First-principles data

Y3VO6 (R-3), nitrogen replacing oxygen (N_O) (site 2 of 2), substituted fraction x = 1/24 by DFT-PBEsol -> DOS near E_F (about ±0.4 eV) 0.317 states/eV per atom, near-E_F spin polarization 99.91 %, total spin magnetic moment of the cell 7 μB, highest spin moment of any atom 1.635 μB
Ru2O5 (C2/m), neutral vacant ruthenium site (Va_Ru), 28-atom supercell by DFT-HSE06 -> DOS near E_F (about ±0.4 eV) 0.314 states/eV per atom
LaTl2P2S7 (C2/m), neutral Cu interstitial, 24-atom cell by DFT (LDA) -> calculated maximum bandgap in the neighbourhood of the Fermi energy 1.628 eV, calculated HOMO-LUMO gap 0.000 eV
BaTiS4 (C2/c), (001) surface, 5.6 Å thick layer by HISS -> calculated band gap 3.03 eV